Simulation summary

Compound; Space group; Functional; Remark; net magnetization [μB/atom]
TlFeSbCl6; P-1; r²SCAN+rVV10; the magnetic order is undecided; 0.44